Simulation summary

| formula | system | method | remark | result |
|---|---|---|---|---|
| amorphous Ta₂O₅ with 4.7 OH/nm² | reaction O-H* + O-TiCl3* → (O)2TiCl2* + HCl (later ligand exchange; following O-H* + TiCl4 → O-TiCl3* + HCl; the grafted Ti is bonded to two O and one OH of the surface), periodic surface cell, 1.27 nm² | ωB97M-V//r2SCAN+rVV10 | r2SCAN+rVV10 missed its lab check on barriers; may be largely strain; one patch of a glass that a learned potential made | activation barrier 0.90 eV; reverse barrier (from the adsorbed products) 0.56 eV |
| (101)-oriented alpha-cristobalite SiO₂ with a silanol number of 4.9 OH/nm2 (all single silanols) | reaction Ge-O-H* + ZnEt2 → Ge-O-ZnEt* + C2H6 (next cycle's ligand exchange; following O-H* + GeCl4 → O-GeCl3* + HCl and then O-GeCl3* + H2O → O-GeCl2(OH)* + HCl and then O-GeCl2(OH)* + H2O → O-GeCl(OH)2* + HCl and then O-GeCl(OH)2* + H2O → O-Ge(OH)3* + HCl; the grafted Ge is bonded to one O of the surface), slab area 1.63 nm² per cell | HSE06-D3(BJ)//r2SCAN+rVV10 | r2SCAN+rVV10 missed its lab check on barriers | activation barrier (from the adsorbed state) 0.90 eV; transition-state energy (relative to the separated reactants) 0.12 eV; overall barrier (largest rise from any state to a later one, desorption included) 0.90 eV |
| hydrogen-passivated germanium (110) surface outside the reaction site | reaction B(CH3)3(g) → B(CH3)2* + CH3* (dissociative adsorption) at two bonded surface atoms (bare Ge and bare Ge), periodic surface cell, 1.36 nm² | HSE06-D3(BJ)//r2SCAN+rVV10 with a ωB97M-V cluster correction | r2SCAN+rVV10 missed its lab check on barriers | activation barrier (from the adsorbed state) 0.86 eV; transition-state energy (relative to the separated reactants) 0.41 eV; reverse barrier 1.69 eV; overall barrier (largest rise from any state to a later one) 0.86 eV |
| bare AlAs(110) | reaction H2Se(g) → SeH* + H* (dissociative adsorption; SeH goes to the Al atom and H to the As atom) at two bonded surface atoms (bare Al and bare As), slab area 1.36 nm² per cell | RPBE//r2SCAN+rVV10 | r2SCAN+rVV10 missed its lab check on barriers | activation barrier (from the adsorbed state) 0.67 eV; transition-state energy (relative to the separated reactants) 0.20 eV; reverse barrier 0.98 eV |
| hydroxylated wurtzite ZnO(10-10), with 3.0 terminal OH, 3.0 bridging OH and 3.0 H2O per nm² | etch step *Zn + *OH + HF(g) + HF(g) → *Zn-F + HF(g) + H2O(g) (HF turning OH into H2O, with a second HF as the proton's relay), supercell cross-section 1.34 nm² | r2SCAN+rVV10 | not checked against measurements; a barrierless path may exist; a higher saddle may lie on the way; the saddle covers only a later part of the step | activation barrier (from the start of the path) 0.18 eV; transition-state energy (relative to the separated reactants) -1.53 eV; overall barrier (largest rise from any state to a later one, desorption included) 1.38 eV |
| GaN(10-10) with all top-layer Ga and N atoms singly terminated by NH₂ and H, respectively | etch step *Ga + *NH2 + HCl(g) + H2O(g) → *Ga-Cl + H2O(g) + NH3(g) (HCl turning NH2 into NH3, with H2O as the proton's relay), supercell cross-section 0.99 nm² | r2SCAN+rVV10 | not checked against measurements; a higher saddle may lie on the way; a lower path may exist; the saddle covers only a later part of the step | activation barrier (from the start of the path) 1.16 eV; transition-state energy (relative to the separated reactants) -1.06 eV |
| bare Si₀.₅Ge₀.₅(100) in the p(2×2) buckled-dimer reconstruction | etch step XeF2(g) → F (on 1 Si) + XeF (on 1 Ge) (XeF2 breaking its Xe-F bond), supercell cross-section 1.22 nm² | r2SCAN+rVV10 | not checked against measurements; no saddle was found; one random arrangement of the alloy | activation barrier (from the start of the path) 0.00 eV |
| bare β-Si3N4(0001) | reaction Ti(NMe2)3* → Ti(NMe2)2* + NMe2* (further dissociation; following Ti(NMe2)4 → Ti(NMe2)3* + NMe2*; the grafted Ti is bonded to three N of the surface), slab area 1.50 nm² per cell | r2SCAN+rVV10 | not checked against measurements; the saddle may be that of another motion | activation barrier (from the start of the path) 0.65 eV; reverse barrier 0.01 eV |